{"formula": "an adlayer of OH on Ni-terminated δ-Ni2Si(100) (axes b < a < c)", "case": "1.05 nm² cell", "xc": "rev-vdW-DF2", "remark": "the surface itself rearranges", "work function (7.6 per nm²) [eV]": 4.34, "mean Bader charge per adsorbate (7.6 per nm²) [e]": -0.73, "work function (9.6 per nm²) [eV]": 4.45, "mean Bader charge per adsorbate (9.6 per nm²) [e]": -0.69, "work function (11.5 per nm²) [eV]": 4.46, "mean Bader charge per adsorbate (11.5 per nm²) [e]": -0.70}
{"formula": "an adlayer of SiH on Ir(211)", "case": "1.09 nm² cell", "xc": "rev-vdW-DF2", "remark": "at best metastable in rev-vdW-DF2", "work function (14.6 per nm²) [eV]": 4.16, "mean Bader charge per adsorbate (14.6 per nm²) [e]": 0.79}
{"formula": "OH adlayer on the Ni/Si-terminated NiSi(010) surface (b < a < c)", "case": "slab cell with a surface area of 1.16 nm²", "xc": "rev-vdW-DF2", "work function (0.9 per nm²) [eV]": 4.79, "mean Bader charge per adsorbate (0.9 per nm²) [e]": -0.82, "work function (6.9 per nm²) [eV]": 5.00, "mean Bader charge per adsorbate (6.9 per nm²) [e]": -0.80}
{"formula": "atomic B adlayer on Ru(101̄5)", "case": "slab cell with a surface area of 1.35 nm²", "xc": "rev-vdW-DF2", "remark": "the surface itself rearranges", "work function (5.9 per nm²) [eV]": 5.07, "mean Bader charge per adsorbate (5.9 per nm²) [e]": -0.10, "work function (8.9 per nm²) [eV]": 5.22, "mean Bader charge per adsorbate (8.9 per nm²) [e]": -0.11, "work function (11.8 per nm²) [eV]": 5.26, "mean Bader charge per adsorbate (11.8 per nm²) [e]": -0.10}
{"formula": "Al", "sg": "Fm3̄m, No. 225", "case": "unsupported nanowire of diameter 1.58 nm with its axis along [111], made, 85 atoms per period", "xc": "r²SCAN", "remark": "this method missed its lab check on elements' work functions", "work function [eV]": 4.03}
{"formula": "N/Mo(100) with 10.1 N atoms nm⁻² adsorbed on the originally clean surface", "case": "0.79 nm² slab cell", "xc": "r2SCAN+rVV10", "remark": "a rebuilt layer, which a real surface needn't reach; r2SCAN+rVV10's magnetism here may be an artefact; this method missed its lab check on level shifts", "work function [eV]": 3.66, "change in work function from the unmodified surface [eV]": -0.49}
{"formula": "Br/Cu(111) with 6.1 Br atoms nm⁻² adsorbed on the originally clean surface", "case": "0.66 nm² slab cell", "xc": "RPBE//r2SCAN+rVV10", "remark": "r2SCAN+rVV10 missed its lab check on level shifts", "work function [eV]": 4.86, "change in work function from the unmodified surface [eV]": 0.19}
{"formula": "atomic bromine adsorbed as a layer on Si-terminated tetragonal WSi₂(112)", "case": "slab cell with a surface area of 1.24 nm²", "xc": "rev-vdW-DF2", "work function (0.8 per nm²) [eV]": 4.86, "mean Bader charge per adsorbate (0.8 per nm²) [e]": -0.64, "work function (3.2 per nm²) [eV]": 5.35, "mean Bader charge per adsorbate (3.2 per nm²) [e]": -0.62, "work function (4.8 per nm²) [eV]": 5.58, "mean Bader charge per adsorbate (4.8 per nm²) [e]": -0.61}
{"formula": "MoP", "sg": "P6̄m2, No. 187", "case": "freestanding 0.8-nm-thick (0001)-oriented thin film, 5 atomic layers thick, Mo-terminated top and bottom, top side covered with 5.5 ordered Cl adatoms per nm²", "xc": "PBEsol on rescaled r2SCAN geometries", "remark": "this method missed its lab check on elements' work functions", "work function (mean of the top and bottom faces) [eV]": 4.27}
{"formula": "adsorbed acac layer on Al/Co-terminated CoAl(110)", "case": "1.6 nm² cell, acac: acetylacetonate", "xc": "rev-vdW-DF2", "remark": "at best metastable in rev-vdW-DF2", "work function (2.5 per nm²) [eV]": 3.51, "mean Bader charge per adsorbate (2.5 per nm²) [e]": -1.85}
{"formula": "pseudomorphic Pt on V(100)", "case": "3 monolayers", "xc": "r2SCAN+rVV10", "remark": "the slab's magnetism may be an artefact", "work function [eV]": 5.77, "shortest distance from the first layer to substrate V [Å]": 2.55, "Bader charge per atom of the first layer [e]": -0.78, "magnitude of the top layer's Hirshfeld spin moment per atom [μB]": 0.25, "top layer's d-band centre relative to the Fermi level [eV]": -2.03}
{"formula": "overlayer of H atoms on ε-TaN(101̄1) (N termination)", "case": "slab cell with a surface area of 1.12 nm²", "xc": "rev-vdW-DF2", "remark": "lies above a mixture of thinner and denser layers in rev-vdW-DF2", "work function (10.7 per nm²) [eV]": 3.94, "mean Bader charge per adsorbate (10.7 per nm²) [e]": -0.26}